DFT results

formula  space group  system  theory  lattice constant c [Å]  density [g/cm³]  mean distance to the nearest neighbour [Å]  shortest distance from Ag to its first shell of neighbours [Å]  longest distance from Ag to its first shell of neighbours [Å]
Rh<sub>3</sub>AgB<sub>4</sub>  Pmm2  +1.5% uniaxial strain along [001]  DFT (PBE)  6.403  8.904  2.063  2.373  2.410